{"formula": "Ba31CaTi7SiN32", "sg": "P1", "xc": "HSEsol", "formation energy per atom [eV atom⁻¹]": -0.94}
{"formula": "EuZnIn12Se7S7", "sg": "R3", "xc": "HSE", "calculated energy band gap [eV]": 1.12}
{"formula": "ScInTe2", "sg": "R-3m", "xc": "HSE", "calculated energy band gap [eV]": 0.00}
{"formula": "Ge2TeS", "sg": "Pmc21", "xc": "r2SCAN+D4", "formation energy per atom [eV atom⁻¹]": -0.11}